First-principles data

Calculations on IK2O6Y [Fm-3m, no. 225] ((001)-plane biaxial strain: +1%) with DFT (LDA) yield a strain energy per atom of 2.692 meV per atom and an average in-plane normal stress (+ tensile, − compressive) of 3.047 GPa.
With PET-OMat-S (machine-learned potential), we obtain for AlN [R3m] (-0.8% uniaxial strain along [0001]) a strain energy per atom of 0.874 meV per atom and a uniaxial stress σ (positive in tension) of -3.157 GPa.
Calculations on Ag2MgSe4Ti [I-4, no. 82] (+2.25% shear, axes [110] and [001]) with DFT (LDA) yield a strain energy per atom of 0.511 meV per atom and a shear component of the stress tensor of 0.280 GPa.
With DFT (LDA), we obtain for galena (PbS) [Fm-3m] (-1% biaxial strain in the (111) plane) a strain energy per atom of 1.225 meV per atom and an average in-plane normal stress (+ tensile, − compressive) of -0.744 GPa.